Calculated properties

Compound; Symmetry; Case; Functional; Lattice contribution to the thermal conductivity along a within one grain of size 100 nm [W/mK]; Lattice thermal conductivity κL of an individual 100 nm crystallite along the b axis [W/mK]; c-axis lattice thermal conductivity of a single 100 nm grain [W/mK]
monoclinic AgCu4(AsO4)3; C2/c, no. 15; T = 300 K; r²SCAN; 1.6; 1.7; 0.77